{"formula": "ZrO2 in the polar orthorhombic phase (space group Pca2_1, No. 29) with uncompensated V_O on 1.56% of O sites", "case": "epitaxially matched to polar-phase (111) at 0% in-plane biaxial strain, oriented to minimize its own energy, Zr32O63 cell", "xc": "r2SCAN meta-GGA", "remark": "not checked against measurements", "minimum pseudocubic lattice parameter [Å]": 5.074, "intermediate pseudocubic lattice parameter [Å]": 5.090, "longest pseudocubic lattice parameter [Å]": 5.281}
{"formula": "polar orthorhombic (Pca21) ZrO2 with Be on 3.12% of the cation sites and compensating vacancies on 1.56% of the O sites", "case": "clamped to the polar phase's (001) plane at -2% biaxial strain, in its own lowest orientation, one quasi-random Zr31BeO63 cell", "xc": "DFT (PBEsol)", "remark": "not checked against measurements", "minimum pseudocubic lattice parameter [Å]": 4.967, "intermediate pseudocubic lattice parameter [Å]": 5.148, "longest pseudocubic lattice parameter [Å]": 5.253}
{"formula": "HfO2:La,Si (antipolar Pbca, La = 12.5% of cations, Si = 6.25% of cations, compensating V_O = 3.12% of O sites)", "case": "no applied stress, one SQS realization with cell contents Hf26La4Si2O62", "xc": "DFT (PBEsol)", "remark": "not checked against measurements", "minimum pseudocubic lattice parameter [Å]": 5.057, "intermediate pseudocubic lattice parameter [Å]": 5.125, "longest pseudocubic lattice parameter [Å]": 5.273}
{"formula": "HfO2 + 12.5 at.% Al + 6.25 at.% Mo (cation basis), orthorhombic Pbca, antipolar", "case": "no applied stress, one SQS realization with cell contents Hf26Al4Mo2O64", "xc": "r2SCAN+rVV10", "remark": "not checked against measurements", "minimum pseudocubic lattice parameter [Å]": 4.948, "intermediate pseudocubic lattice parameter [Å]": 5.004, "longest pseudocubic lattice parameter [Å]": 5.172}